First-principles data

Hf$_{3}$Rh$_{2}$Au$_{3}$ [P$\bar{6}$2m] | r2SCAN | bulk modulus: 166 GPa
CaY2Al9 [R-3m] | r2SCAN | bulk modulus: 77 GPa
Zr$_{2}$Fe [I4/mcm] | r2SCAN | bulk modulus: 101 GPa
TiFeCoGe [F$\bar{4}$3m] | r2SCAN | bulk modulus: 183 GPa
Rh$_{3}$Te$_{4}$ [C2/m] | r2SCAN | bulk modulus: 91 GPa
Ta$_{4}$Nb$_{5}$Pd$_{2}$ [P$\bar{1}$] | r2SCAN | bulk modulus: 189 GPa
Zr$_{2}$SbP [P6$_{3}$/mmc] | r2SCAN | bulk modulus: 121 GPa
nabimusaite (KCa$_{12}$Si$_{4}$O$_{18}$(SO$_{4}$)$_{2}$F) | r2SCAN | bulk modulus: 93 GPa
Mn$_{2}$Pt$_{9}$Ga [P4/mmm] | r2SCAN | bulk modulus: 231 GPa
MgZn2TeO6 [C2/c] | r2SCAN | bulk modulus: 147 GPa
HoAsO4 [I41/amd] | r2SCAN | bulk modulus: 148 GPa
La$_{2}$Al$_{3}$Si [Pmm2] | r2SCAN | bulk modulus: 72 GPa
LaRh$_{6}$Sb$_{4}$ [P$\bar{6}$m2] | r2SCAN | bulk modulus: 163 GPa
Ba$_{6}$Bi$_{2}$SbAs [P2$_{1}$/c] | r2SCAN+rVV10 | bulk modulus: 25 GPa
SmZrF7 [P21] | r2SCAN | bulk modulus: 52 GPa
Sr$_{2}$InSbO$_{6}$ [C2/m] | r2SCAN | bulk modulus: 154 GPa
Gd(OH)3 [P63/m] | r2SCAN | bulk modulus: 79 GPa
Ba$_{3}$ScP$_{3}$ [P2$_{1}$/c] | r2SCAN+rVV10 | bulk modulus: 40 GPa
WFePt$_{4}$ [P4/mmm] | r2SCAN | bulk modulus: 255 GPa
Co2V2O5(SeO3)2 [P21/m] | r2SCAN+U | bulk modulus: 63 GPa
Ni$_{3}$PtSi$_{4}$ [Pmm2] | r2SCAN | bulk modulus: 186 GPa
Ruddlesden–Popper Cs$_{2}$SnI$_{2}$Cl$_{2}$ | r2SCAN+rVV10 | bulk modulus: 18 GPa
Y$_{2}$NiIr$_{3}$P$_{4}$ [P$\bar{4}$m2] | r2SCAN | bulk modulus: 185 GPa
Ag$_{2}$AuSiTe$_{4}$ [I$\bar{4}$2m] | r2SCAN+rVV10 | bulk modulus: 54 GPa
Ho$_{2}$MgSe$_{4}$ [Fd$\bar{3}$m] | r2SCAN+rVV10 | bulk modulus: 60 GPa
FeRh$_{6}$Ga$_{5}$ [Cmmm] | r2SCAN | bulk modulus: 215 GPa
V3Sn [Cmcm] | r2SCAN | bulk modulus: 116 GPa
potassium monophosphide [P2$_{1}$2$_{1}$2$_{1}$] | r2SCAN+rVV10 | bulk modulus: 23 GPa
Sr$_{2}$Ca$_{2}$Zn$_{3}$Si$_{5}$ [P$\bar{6}$m2] | r2SCAN | bulk modulus: 58 GPa
Sc$_{3}$Al$_{4}$ [Immm] | r2SCAN | bulk modulus: 83 GPa
YRhPdAu [Pmmm] | r2SCAN | bulk modulus: 147 GPa
scandium monosilicide [Pnma] | r2SCAN | bulk modulus: 107 GPa